Compound, Space group, System, Functional, Formation energy [eV]
Fe2Si3, "P-3m1, #164", "neutral Si vacancy (V_{Si}) (6-fold site), supercell size: 30 atoms, chemical potential limit: Si-rich", PET-OMat-S (machine-learned potential), 2.05